DFT results

Within WC, Y3TlZnP4 [P-43m] (+1.6% biaxial strain in the (001) plane, other dimensions held) is found to have an energy relative to the unstrained cell of 4.453 meV/atom and a mean in-plane stress, positive in tension of 1.472 GPa.

rhombohedral ordered Mg0.4Zn0.6S [R3m] (+1.5% isotropic strain within the (0001) plane) was studied in PET-MAD-S 1.6+D3(BJ) (machine-learned potential), where its energy relative to the unstrained cell equals 3.542 meV/atom and its mean in-plane stress, positive in tension equals 1.861 GPa.

Within DFT-PBEsol, trigonal AsGa2N [P3m1] (-2.4% isotropic strain within the (0001) plane) is found to have an energy relative to the unstrained cell of 12.23 meV/atom and a mean in-plane stress, positive in tension of -4.891 GPa.

21R-SiC [R3m] (-0.5% uniaxial strain along [0001]) was studied in MEAM (force field), where its energy relative to the unstrained cell equals 0.380 meV/atom and its uniaxial stress, positive in tension equals -2.350 GPa.